Task: estimate the LDA result for tetragonal CrZrN2 (No. 123) ((001) plane strained biaxially by +0.75%).
Answer: volume 10 Å³/atom

Q: What does GGA-PBEsol give for rhombohedral ordered InP0.25As0.75 (No. 160) (uniaxial ε_[11-20] = +2.4%, ε_⊥ = 0)?
A: The calculated band gap is 0.0 eV.

Task: estimate the GFN1-xTB (tight binding) result for AlP (P63/mmc).
Answer: volume 29 Å³/atom

Task: estimate the GGA-PBEsol result for cubic TiAlCaLaO6 (No. 216).
Answer: lowest optical phonon at the zone centre (negative if imaginary) -180.3 cm⁻¹, mean electronic relative permittivity 5.256, long-wavelength refractive index (mean over directions) 2.293 and birefringence (extraordinary less ordinary index) 0.000

Q: What does MACE-MPA-0 (machine-learned potential) give for Mo9PtNiCu (P4mm) (+1.6% biaxial strain in the (001) plane)?
A: The volume is 15 Å³/atom.

Q: What does GGA-PBE give for rhombohedral ordered Mg0.8Zn0.2O (No. 166)?
A: The mean electron mass is 0.36 m_e.

Task: estimate the PET-OMAD-S (machine-learned potential) result for hexagonal Sn (No. 194).
Answer: shear modulus (Hill average) 17.32 GPa, Young's modulus (Hill average) 45.61 GPa, elastic constant C11 65.72 GPa, elastic constant C12 31.08 GPa, elastic constant C13 27.05 GPa and elastic constant C33 70.61 GPa
In experiments on Sn (I41/amd), the shear modulus is 18.4 GPa (cast) and the Young's modulus is 49.9 GPa (cast).

Task: estimate the GGA-PBEsol result for cubic Cr2FeSe4 (No. 227) (in the FeCr2S4 lattice).
Answer: calculated band gap 0.0 eV